Simulation summary

When CsKUBr6 (F-43m) is calculated with DFT-HSE06 (remark: doubtful: it includes the strain energy of another functional's geometry), the ΔH_mix relative to Cs2UBr6 (Fm-3m) and K2UBr6 (Fm-3m) is 2.031 meV per atom.